Formula & Space group & Case & Method & Vacuum work function [eV] \\
\hline
Y4PtS2 & Cmcm & (011) surface, ending in Y (out of YS) over S (out of YS) and Y & r²SCAN & 2.73 \\
GdPtP(10-11) slab & P-6m2 & Pt-terminated, with Gd beneath & r²SCAN & 3.69 \\
Ti2CN(0001) slab & R-3m & terminated by half a layer of N, with Ti beneath & r²SCAN & 5.24 \\
ordered SrPt2Ga1.5Al0.5(001) slab & P-4m2 & terminated by half a layer of Sr, with Ga beneath & r²SCAN & 1.98 \\
La2RhGa & P21/m & (100) surface, ending in Ga over La & r²SCAN & 3.08 \\
TaCo2B(011) slab & P2_1/c & Co-terminated, with B beneath & r²SCAN & 4.68 \\
LaYNiPd(001) slab & Amm2 & La-terminated, with Pd beneath & r²SCAN & 2.59 \\
Sr2Ag3Au(20-1) slab & Cm & SrAg-terminated, with Au beneath & r²SCAN & 2.62 \\
Ti3Ru4Zn & R-3m & (01-12) surface, ending in half a plane of Ti over 2 Ru & r²SCAN & 3.68 \\
Hf2PdSb3 & P-4m2 & (001) surface, ending in Sb over Hf & r²SCAN & 4.87 \\
hexagonal Laves phase zirconium dialuminide(0001) slab & - & terminated by 3 Al, with Zr beneath & r²SCAN & 4.31 \\
tetranickel nitride(111) slab & Pm-3m & N-terminated, with 4 Ni beneath & r²SCAN & 5.46 \\
MnIn4SnS8(10-11) slab & R3m & Sn-terminated, with S beneath & r²SCAN & 5.55 \\
Mg(NO3)3(001) slab & Cc & O-terminated, with O and O beneath & r²SCAN & 7.95 \\
EuPd2P2(101) slab & I4/mmm & Pd-terminated, with P beneath & r²SCAN & 4.82 \\
ZrAuIn(311) slab & F-43m & terminated by half a layer of Au, with In beneath & r²SCAN & 4.07 \\